Calculations on tetragonal (P42/nmc) ZrO2 with Al on 3.12% of the cation sites, Y on 3.12% of the cation sites and compensating vacancies on 1.56% of the O sites (stress-free, one quasi-random Zr30AlYO63 cell) with r2SCAN+rVV10 yield a density of 5.974 g/cm³ and an effective polar phonon frequency of 226 cm-1.
With r2SCAN+rVV10, we obtain for Ca-doped, O-deficient tetragonal Hf0.5Zr0.5O2 (P42/nmc) with Ca on 3.12% of cation sites and compensating vacancies on 1.56% of O sites (clamped to the polar phase's (111) plane at +1% biaxial strain, in its own lowest orientation, one quasi-random Zr16Hf15CaO63 cell) a density of 8.006 g/cm³ and an effective polar phonon frequency of 165 cm-1.